{"compound": "HfZrTi2O8", "space_group": "Pm, no. 6", "system": "Va_O^0 center (site 1 of 8), 24-atom supercell, elemental reference states", "method": "MACE-MPA-0 (machine-learned potential)", "energy of formation [eV]": 4.60}
{"compound": "In2GaS4", "space_group": "P3m1, no. 156", "system": "Va_S^0 center (next to 3 In), 28-atom supercell, elemental reference states", "method": "DFT (LDA)", "remark": "doubtful: it includes the strain energy of another functional's geometry", "energy of formation [eV]": 0.54}
{"compound": "InAl2GaS6", "space_group": "R3", "system": "neutral Al vacancy (site 2 of 2), 30-atom cell, from the pure elements", "method": "RPBE+D3", "remark": "doubtful: it includes the strain energy of another functional's geometry", "energy of formation [eV]": 5.67}
{"compound": "ordered Hg0.5Zn0.5Se", "space_group": "R3m, no. 160", "system": "Va_Zn^0 center, 28-atom supercell, elemental reference states", "method": "DFT-r2SCAN", "energy of formation [eV]": 3.06}
{"compound": "ordered Hf0.8Ti0.2N", "space_group": "R-3m, no. 166", "system": "Va_Hf^0 center (site 2 of 2), 30-atom supercell, elemental reference states", "method": "MACE-MPA-0 (machine-learned potential)", "energy of formation [eV]": 2.43}
{"compound": "ordered Ge0.75Si0.25", "space_group": "P3m1, no. 156", "system": "Ge_Si^0 center, 36-atom simulation cell, Ge-rich chemical potentials", "method": "DFT (LDA)", "remark": "doubtful: it includes the strain energy of another functional's geometry", "energy of formation [eV]": 0.10}
{"compound": "beta-Si3N4", "space_group": "P6_3/m, no. 176", "system": "Li_i^0 center, 28-atom simulation cell, Si-rich chemical potentials", "method": "DFT-PBE", "energy of formation [eV]": 2.22}
{"compound": "cubic Laves phase ZrFe2", "system": "Zr_Fe^0 center, 24-atom simulation cell, Zr-rich chemical potentials", "method": "rSCAN", "remark": "doubtful: it includes the strain energy of another functional's geometry", "energy of formation [eV]": 2.06}
{"compound": "Li3FeF6", "space_group": "P-31m, no. 162", "system": "Va_F^0 center, 30-atom supercell, elemental reference states", "method": "DFT (LDA)", "remark": "doubtful", "energy of formation [eV]": 3.66}
{"compound": "graphite (C)", "space_group": "P6_3/mmc, no. 194", "system": "Va_C^0 center (site 1 of 2), 48-atom supercell, elemental reference states", "method": "CHGNet 0.3.0 (machine-learned potential)", "remark": "doubtful: it includes the strain energy of another functional's geometry", "energy of formation [eV]": 6.34}
{"compound": "InGaS3", "space_group": "R3c, no. 161", "system": "S_i^0 center, 30-atom supercell, elemental reference states", "method": "DFT-r2SCAN", "remark": "doubtful: it includes the strain energy of another functional's geometry", "energy of formation [eV]": 0.89}
{"compound": "B12AsP", "space_group": "R3m, no. 160", "system": "As_P^0 center, 56-atom supercell, elemental reference states", "method": "MACE-MPA-0 (machine-learned potential)", "energy of formation [eV]": 0.55}
{"compound": "Sn3Ge3N8", "space_group": "R3", "system": "neutral N vacancy (next to 3 Sn), 28-atom cell, from the pure elements", "method": "PET-OMat-S (machine-learned potential)", "energy of formation [eV]": 0.30}
{"compound": "ordered Ta0.5Nb0.5C", "space_group": "P-6m2, no. 187", "system": "Nb_Ta^0 center, 36-atom supercell, elemental reference states", "method": "MACE-MPA-0 (machine-learned potential)", "energy of formation [eV]": 0.05}
{"compound": "CaIn", "space_group": "I4/mmm", "system": "neutral In-on-Ca antisite (12-fold site), 32-atom cell, In-rich", "method": "vdW-DF-cx", "remark": "doubtful: it includes the strain energy of another functional's geometry", "energy of formation [eV]": 0.02}
{"compound": "ScGe2SbTe5", "space_group": "P3m1, no. 156", "system": "Va_Sc^0 center, 36-atom supercell, elemental reference states", "method": "rev-vdW-DF2", "energy of formation [eV]": 4.28}
{"compound": "AgAlSb4O12", "space_group": "P2/m, no. 10", "system": "F_i^0 center, 36-atom supercell, elemental reference states", "method": "DFT-r2SCAN", "remark": "doubtful: it includes the strain energy of another functional's geometry", "energy of formation [eV]": -1.25}
{"compound": "InGaPAs", "space_group": "P3m1, no. 156", "system": "Ga_As^0 center, 36-atom supercell, elemental reference states", "method": "DFT (LDA)", "remark": "doubtful: it includes the strain energy of another functional's geometry", "energy of formation [eV]": 1.75}
{"compound": "ordered Ga0.25Al0.75N", "space_group": "P3m1, no. 156", "system": "Al_i^0 center, 32-atom supercell, elemental reference states", "method": "DFT-PBEsol", "energy of formation [eV]": 7.39}
{"compound": "2H-CuGaO2", "space_group": "P63/mmc", "system": "neutral Cu vacancy, under -1% of biaxial strain in the (0001) plane, 32-atom cell, from the pure elements", "method": "DFT-PBE", "energy of formation [eV]": 0.95}
{"compound": "GaAl5P3Sb3", "space_group": "P1", "system": "neutral Ga-on-P antisite (next to 2 Al and 2 Ga), 24-atom cell, from the pure elements", "method": "r2SCAN+rVV10", "remark": "doubtful: it includes the strain energy of another functional's geometry", "energy of formation [eV]": 1.98}
{"compound": "Nb2W2S7Se", "space_group": "Pm, no. 6", "system": "Va_S^0 center (site 2 of 7), 24-atom supercell, elemental reference states", "method": "DFT (LDA)", "remark": "doubtful: it includes the strain energy of another functional's geometry", "energy of formation [eV]": 3.64}
{"compound": "BaSrTi2O6", "space_group": "Amm2", "system": "neutral O vacancy (site 2 of 4), 30-atom cell, from the pure elements", "method": "MACE-MPA-0 (machine-learned potential)", "energy of formation [eV]": 5.11}
{"compound": "Mo2S2SeTe", "space_group": "P3m1, no. 156", "system": "Se_Mo^0 center (next to 3 S and 3 Te), 24-atom supercell, elemental reference states", "method": "DFT-PBEsol", "remark": "doubtful: it includes the strain energy of another functional's geometry", "energy of formation [eV]": 4.10}
{"compound": "ordered Mg0.5Zn0.5Te", "space_group": "R3m, no. 160", "system": "Va_Zn^0 center (site 1 of 2), 32-atom supercell, elemental reference states", "method": "PET-OMat-S (machine-learned potential)", "energy of formation [eV]": 2.25}
{"compound": "Na2SeO4", "space_group": "Fddd", "system": "neutral Se-on-Na antisite, 28-atom cell, from the pure elements", "method": "DFT-r2SCAN", "energy of formation [eV]": 5.93}
{"compound": "tetragonal PdO", "space_group": "P4_2/mmc, no. 131", "system": "Pd_i^0 center, 32-atom simulation cell, Pd-rich chemical potentials", "method": "DFT-PBE", "remark": "doubtful", "energy of formation [eV]": 3.09}
{"compound": "PtTe", "space_group": "R-3m, no. 166", "system": "Va_Pt^0 center, 28-atom simulation cell, Pt-rich chemical potentials", "method": "rev-vdW-DF2", "energy of formation [eV]": 1.87}
{"compound": "PdNiSi2", "space_group": "Pmn2_1, no. 31", "system": "Va_Ni^0 center, 32-atom supercell, elemental reference states", "method": "DFT-r2SCAN", "energy of formation [eV]": 1.98}
{"compound": "VTiCN", "space_group": "R3m, no. 160", "system": "H_i^0 center, 28-atom supercell, elemental reference states", "method": "DFT-PBEsol", "energy of formation [eV]": 1.50}
{"compound": "WMoCuAl5", "space_group": "P4/mmm, no. 123", "system": "Va_Al^0 center (next to 6 Al, 2 Cu, 2 Mo and 2 W), 32-atom supercell, elemental reference states", "method": "PET-MAD-S 1.6 (machine-learned potential)", "energy of formation [eV]": 2.60}
{"compound": "ordered WS1.5Se0.5", "space_group": "R3m, no. 160", "system": "Va_W^0 center (next to 6 S), 24-atom supercell, elemental reference states", "method": "revTPSS", "remark": "doubtful: it includes the strain energy of another functional's geometry", "energy of formation [eV]": 6.37}